{"compound": "an intermediate of the gas-phase protolysis RuCp2 + PH3 → Ru(PH2)Cp + CpH", "system": "singlet, whose only reacting bonds are the old Ru-C and the new Ru-P, off the path", "method": "PBE0-D3(BJ)//ωB97X-D3(BJ)", "remark": "not checked against measurements", "enthalpy at 298 K relative to the separated reactants [kJ/mol]": 137.1}
{"compound": "Mo3Si", "space_group": "No. 223", "system": "free-standing (110) slab, 1.12 nm thick,, 13 atomic layers, both faces Si-terminated, 300 K, current along [1-10]", "method": "RPBE on rescaled r²SCAN geometries", "remark": "not checked against measurements", "ballistic conductance per width (Fermi level shifted by -0.2 eV) [G₀/nm]": 5.53, "ballistic conductance per width (Fermi level shifted by -0.1 eV) [G₀/nm]": 5.73, "ballistic conductance per width (Fermi level shifted by +0.1 eV) [G₀/nm]": 6.18, "ballistic conductance per width (Fermi level shifted by +0.2 eV) [G₀/nm]": 6.88}
{"compound": "monoclinic HfO2", "system": "H at an interstitial site neighboring substitutional Sn on the Hf site (H_i–Sn_Hf), net spin 0 μB at charge -1 and 1 μB at charge -2, in a metastable form at charge -2", "method": "r²SCAN", "remark": "one charge is never the lowest (negative U); the pair isn't bound at some charges; such energies were too low in their lab check", "vertical photoionization energy (electron release from charge -2) [eV]": 1.34}
{"compound": "antiferrodistortive TiSrO3", "system": "substitutional Hg on the Ti site (Hg_Ti), charge -1, spin 1/2, about C1 symmetry, nucleus: O with 1 Ti at 1.91 Å, 1 Hg at 2.09 Å and 4 Sr at 2.56 to 3.04 Å, 2.09 Å from the atom with the most spin, mean of 2 alike", "method": "PBEsol on HSE06 geometries", "remark": "this charge is never the stable one; some of the distortion may be the host's own", "isotropic ¹⁷O hyperfine coupling a [MHz]": -39.2, "axial ¹⁷O hyperfine coupling b (A∥ = a + 2b) [MHz]": -24.1, "quadrupole coupling eQVzz/h of ¹⁷O [MHz]": -5.74, "net spin on the atom (in its Voronoi cell) [electrons]": 0.150}
{"compound": "zircon-type ZrSiO4", "system": "substitutional Mo on the Zr site (Mo_Zr)", "method": "G0W0 from r²SCAN + r²SCAN relaxation energies", "remark": "less sure for a partly filled d or f shell; the host's gap may be too narrow; not converged with the cell's size; not checked against measurements", "transition level above valence band (+2/+1) [eV]": 2.01}
{"compound": "Si-I", "system": "substitutional In impurity neighboring a substitutional Ga impurity (In_Si–Ga_Si), net spin 0 μB at charge 0 and 1 μB at charge -1", "method": "DD-r²SCAN", "transition level above valence band (0/-1) [eV]": 0.58, "transition level below conduction band (0/-1) [eV]": 0.57}
{"compound": "reaction Mo(CH2CHCH2)Cp(CO)2* + O* → MoCp(CO)2* + CH2CH(CH2)O* on Mo(111)", "method": "harmonic transition-state theory on rev-vdW-DF2", "remark": "this method missed its lab check on barriers; a lower path, on which other bonds change too, may exist; the barrier may be far too high, as the path may not begin at the reactant's lowest pose; only an estimate, as no saddle converged", "log10 of the forward rate constant in s⁻¹ (200 °C, per site at unit coverages)": -2.4, "log10 of the forward rate constant in s⁻¹ (300 °C, per site at unit coverages)": 0.4, "log10 of the forward rate constant in s⁻¹ (400 °C, per site at unit coverages)": 2.5, "log10 of the backward rate constant in s⁻¹ (300 °C, per site at unit coverages)": 5.6}
{"compound": "amorphous In-Ga mixed oxide with a molar In-to-Ga ratio of 2:1", "system": "In atom (bonded to 5 O; to 6 O without the defect; 3.65 Å from the defect) at an O vacancy holding one H (charge +1; as H on metal; the missing O was bonded to 2 In and 2 Ga; nearest metals Ga at 1.8 Å, Ga at 2.6 Å, In at 2.7 Å, Ga at 3.5 Å and Ga at 3.5 Å)", "method": "r²SCAN", "remark": "not checked against measurements; a learned potential made the glass; includes a lasting rearrangement of the glass; without the cell's charged background, about 0.2 eV higher per unit of positive charge; with the core hole its sign may differ", "initial-state In 1s binding-energy shift (relative to its element's mean in the defect-free film) [eV]": 0.26, "initial-state In 1s binding-energy shift (relative to the same atom without the defect) [eV]": 0.00}
{"compound": "threefold-coordinated Ga atom with one dangling bond and three N neighbours, near the interface between SiO2 and the polar faces of GaN", "system": "0.7 Å into the GaN from interface 1, the Ga face, (0001), of GaN against SiO2, total charge 0, reaction: among the atoms of Ga-F + H2O, a step that breaks Ga-O, Ga-F and O-H and forms Ga-O, Ga-O and F-H", "method": "r²SCAN+rVV10", "remark": "one path at one site in one model; an end point may not be fully relaxed; may include a change elsewhere in the stack; the path dips below its end; not checked against measurements", "reaction energy (final less initial state) [eV]": 1.33}
{"compound": "bixbyite Y2O3(111) − 6.2 O/nm² + 6.2 S/nm² (exchange on the bare surface)", "system": "1.94 nm² cell", "method": "rev-vdW-DF2//r²SCAN+rVV10", "remark": "a rebuilt layer, which a real surface needn't reach", "shift of the vacuum level from the unmodified surface (against the potential deep in the slab) [eV]": 1.91}
{"compound": "sinoite (Si2N2O)", "system": "N vacancy defect neighboring substitutional C on the N site (Vac_N–C_N), in its lowest form at each charge", "method": "r²SCAN", "remark": "not checked against measurements", "relaxation volume (charge -1, Fermi level at the valence band top) [Å³]": 3.5, "relaxation volume (charge -1, Fermi level at the conduction band bottom) [Å³]": -7.2}
{"compound": "bare ZnO(10-10) in the wurtzite structure", "system": "ordered monolayer of the thiol C12H23F3S (R-SH → RS* + H*, R = 12,12,12-trifluorododecyl, H* on a surface anion), 3.98 molecules per nm², 2 per cell", "method": "r²SCAN+rVV10 on rev-vdW-DF2 geometries", "remark": "not checked against measurements", "reaction energy per molecule (from the uncoated surface and the gas, negative if favourable) [eV]": -2.99}
{"compound": "amorphous Ga-Zn mixed oxide with a molar Ga-to-Zn ratio of 1:5", "system": "O atom (bonded to 4 Zn; 3.42 Å from the defect) at interstitial H (charge +1; as a hydroxyl; nearest metals Zn at 2.3 Å, Zn at 2.4 Å, Zn at 2.4 Å, Ga at 2.6 Å and Zn at 3.1 Å)", "method": "r²SCAN", "remark": "not checked against measurements; a learned potential made the glass; includes a lasting rearrangement of the glass; without the cell's charged background, about 0.2 eV higher per unit of positive charge; with the core hole its sign may differ", "initial-state O 1s binding-energy shift (relative to its element's mean in the defect-free film) [eV]": 0.47, "initial-state O 1s binding-energy shift (relative to the same atom without the defect) [eV]": 0.32}
{"compound": "gas-phase dissociative electron attachment e⁻ + SbCl2(NHtBu) → SbCl(NHtBu) + Cl⁻", "method": "CCSD(T)//ωB97X-D3(BJ)", "remark": "not checked against measurements", "thermochemical threshold energy at 0 K [eV]": -0.03}
{"compound": "TaN", "space_group": "No. 187", "system": "vacancy-mediated Bi diffusion, on Ta's site, paired with a vacancy of Ta", "method": "RPBE on r²SCAN geometries", "remark": "the same calculation in r2SCAN missed its lab check; a structure wasn't relaxed in its final electronic state", "activation energy of diffusion at a fixed vacancy concentration [eV]": 2.85}
{"compound": "free-standing (111) slab of monoclinic (P21/c) Hf0.5Zr0.5O2 with 5 cation layers", "system": "Hf and Zr in alternate planes, with 3 HCl taken up on each face per 49 Å² cell", "method": "one-shot HSE06 on r²SCAN+rVV10 orbitals and geometries", "remark": "not checked against measurements; sensitive to the arrangement of H; the k-mesh can miss a band edge", "ionisation energy (mean of both faces) [eV]": 8.66, "electron affinity (mean of both faces) [eV]": 4.15}
{"compound": "A-La2O3", "system": "substitutional N on the O site neighboring substitutional N on the O site (N_O–N_O), charge +2, spin 1, on the O site with 6 La at a mean 2.73 Å and the O site with 4 La at a mean 2.39 Å, about Cs symmetry, nucleus: La with 5 O at 2.28 to 2.66 Å and 2 N at 2.47 to 3.04 Å, 3.04 Å from the atom with the most spin, mean of 2 alike", "method": "DD-PBE0 on HSE06 geometries", "net spin on the atom (in its Voronoi cell) [electrons]": 0.048}
{"compound": "Ga-N bond breaking by HF(aq) plus H3O⁺(aq) in GaN modeled as a GaCl2(H2O)-NHGa(OH)2(H2O) cluster", "system": "3 further explicit waters, etchant at 1 mol/L, its parts already together, a path on which the metal first binds the new group", "method": "ωB97M-V/C-PCM//B3LYP-D4", "remark": "this method missed its lab check; the metal has fewer neighbors than in many solids, so may react far more easily than its film; the metal may hold too few waters; ωB97M-V's barriers on metals are below measured ones; forms with a further bridge, which can be much lower, were left out", "Gibbs energy barrier at 25 °C (largest rise from the reactants or any minimum reached first) [kJ/mol]": 51.6, "log10 of the Eyring rate per bond in s⁻¹ (25 °C, 1 mol/L of preassociated etchant)": 3.7}
{"compound": "amorphous MgSiO3", "system": "reaction Si-O + H2 → Si-H + H-O of one molecule with one Si-O bond, at one 1.65 Å bond picked for a low transition state, with the attacked Si bonded to 4 O, and the leaving O to 1 Si and 2 Mg at angles of 93° and 113° to the bond", "method": "r²SCAN+rVV10", "remark": "a learned potential made the glass", "zero-point correction to the energy of the molecule beside the bond before it reacts (relative to the free gas and the empty glass) [eV]": 0.14}
{"compound": "GaN", "space_group": "P63mc", "system": "cleavage through a sheet of interstitial Cu in the (10-10) plane, wurtzite structure, 1.51 Cu per nm² or 1 per 4 primitive cells of the plane, neutral cell, cut between atomic planes 1.84 Å apart, with Ga and N outermost on both sides", "method": "PBEsol on rescaled r²SCAN geometries", "remark": "not checked against measurements; may be of another magnetic state", "change in the relaxed work of separation per Cu atom (its segregation energy from the crystal to the new surface, negative if it embrittles) [eV]": -3.54, "relative change in the relaxed work of separation (from the pure crystal's) [%]": -24.1, "relaxed work of separation (both faces together) [J/m²]": 2.69}
{"compound": "ZrF4 in the amorphous phase", "system": "reaction Zr(C2H5)4* → Zr vacancy + Zr(C2H5)4(g) at a top Zr atom (originally bonded to 6 F), 1.39 nm² cell", "method": "HSE06-D3(BJ)//r²SCAN+rVV10", "remark": "not checked against measurements; one site of one small amorphous model", "desorption energy of the etch product [eV]": 2.36}
{"compound": "single substitutional P impurity in the surface plane of Ru(10-11)", "method": "rev-vdW-DF2", "height of P above the clean surface's top atoms [Å]": -0.13, "displacement of P from the lattice site [Å]": 0.13, "distance from P to the nearest Ru [Å]": 2.48, "Bader charge of P [e]": -0.33, "largest displacement of a host atom [Å]": 0.05}
{"compound": "amorphous In-Zn mixed oxide with a molar In-to-Zn ratio of 1:5", "system": "random atom, defect-free", "method": "r²SCAN ΔSCF", "remark": "not checked against measurements; a learned potential made the glass", "core-level O 1s binding-energy shift (relative to its element's mean in the defect-free film, mean over 48 sites) [eV]": -0.09, "core-level O 1s binding-energy shift (relative to its element's mean in the defect-free film, lowest of 48 sites) [eV]": -0.64, "core-level O 1s binding-energy shift (relative to its element's mean in the defect-free film, highest of 48 sites) [eV]": 0.65, "scatter (1σ) of the core-level O 1s binding-energy shift (over 48 sites) [eV]": 0.29, "core-level O 1s binding-energy shift (relative to its element's mean in the defect-free film, mean over the 6 sites where it's bonded to 2 In and 2 Zn) [eV]": -0.20, "core-level O 1s binding-energy shift (relative to its element's mean in the defect-free film, mean over the 4 sites where it's bonded to 1 In and 2 Zn) [eV]": -0.40}
{"compound": "the reactant complex of the gas-phase insertion CuI + SiF2 → Cu(SiF2I)", "system": "singlet", "method": "ωB97X-D3(BJ)", "Cu-I distance (bond that the reaction breaks) [Å]": 2.38, "Cu-I Mayer bond order (bond that the reaction breaks)": 1.08, "Cu-Si distance (bond that the reaction forms) [Å]": 2.19, "Cu-Si Mayer bond order (bond that the reaction forms)": 0.98, "Si-I distance (bond that the reaction forms) [Å]": 4.57, "Si-I Mayer bond order (bond that the reaction forms)": 0.08}
{"compound": "orthorhombic Hf0.5Zr0.5O2 between W(001) electrodes with 6.0 more O per nm²", "system": "W atom (bonded to 2 O at 2.08 to 2.11 Å and 8 W at 2.74 to 3.40 Å; 2.4 Å from the defect's centre; in the electrode's outer plane that the polarization points towards) at an O vacancy (2.1 Å into the orthorhombic Hf0.5Zr0.5O2 from the electrode's outer plane that the polarization points towards) in a stack", "method": "r²SCAN ΔSCF", "remark": "atoms' shifts narrowly missed their lab check; one small model of the interface; the stack has a lower, rebuilt form", "core-level W 4f binding-energy shift (relative to the same atom without the defect) [eV]": -0.17}
{"compound": "gas-phase reaction SiH2I2 + Si(CH3)3(N(CH3)2) → SiHI2N(CH3)2 + SiH(CH3)3", "method": "PBE0-D3(BJ)//ωB97X-D3(BJ)", "remark": "not checked against measurements", "reaction enthalpy at 298 K [kJ/mol]": -17.8}
{"compound": "Si-O• near SiO2/Si(111) (model 2)", "system": "0.7 Å into the amorphous SiO2 from interface 2, total charge 0, reaction: O-H → bare O + H in a nearby bond", "method": "RPBE + transition-state theory with a kT/h prefactor", "remark": "one path at one site in one model; not checked against measurements", "log10 of the zero-point-corrected forward rate per second (at 125 °C)": -18.1, "log10 of the zero-point-corrected forward rate per second (at 400 °C)": -5.2, "log10 of the zero-point-corrected reverse rate per second (at 125 °C)": 5.2, "log10 of the zero-point-corrected reverse rate per second (at 400 °C)": 8.6}
{"compound": "clean Si0.5Ge0.5(001) (2 × 1)", "system": "band of the rock of BH2 bonded to Si (one mode per cell) at the reacting site after the step BH3(g) → BH2* + H* (at the two atoms of one dimer (bare Si and bare Si)), 2.5 nm² cell", "method": "rev-vdW-DF2", "remark": "not checked against measurements; the product may have lower forms", "infrared intensity (per cell, field normal to the surface) [km/mol]": 0.0}
{"compound": "C vacancy near the SiO2/4H-SiC(1-100) interface", "system": "0.2 Å into the 4H-SiC from interface 1, at a site bonded to 1 O + 3 Si", "method": "HSE06", "remark": "one site in one model; the defect moves or rebonds away from this site; its rebonding leaves an atom further out short of a bond; this method missed its lab check", "isotropic Si-29 hyperfine coupling of the atom with the most spin (charge state -1) [MHz]": -94.7}
{"compound": "layered hexagonal GaN co-doped with 4.17 cat% Ca and 4.17 cat% Ge, held flat", "system": "stress-free, one quasi-random Ga44Ca2Ge2N48 cell", "method": "GGA-PBEsol", "remark": "not checked against measurements", "lattice constant a [Å]": 3.338, "lattice constant c [Å]": 4.686}
{"compound": "transition state of the gas-phase protolysis Ir(Me-amd)(CO)2 + HCl → IrCl(CO)2 + HMe-amd", "system": "singlet path; HMe-amd: N,N'-dimethylacetamidine, Me-amd: N,N'-dimethylacetamidinate", "method": "ωB97X-D3(BJ)", "magnitude of the imaginary frequency [cm-1]": 76, "total Hirshfeld charge on the first reactant's atoms [e]": 0.41}
{"compound": "bare Au(111) substrate", "system": "ordered monolayer of the alcohol C18H38O (R-OH → RO* + ½ H2, R = octadecyl), 4.58 molecules per nm², 1 per cell", "method": "rev-vdW-DF2", "remark": "without the herringbone reconstruction", "number of gauche bonds in the tails [per cell]": 0, "mean number of bonds to the surface [per molecule]": 2, "mean bond length from the molecule's O to the surface's Au [Å]": 2.27}